YPd2Ga [Pnma] was studied in DFT (r2SCAN), where its formation energy equals -0.94 eV/atom.
monoclinic RbCo3O6 [C2/m, monoclinic] was studied in WC (remark: doubtful: it includes the strain energy of another functional's geometry), where its formation energy equals -1.32 eV/atom.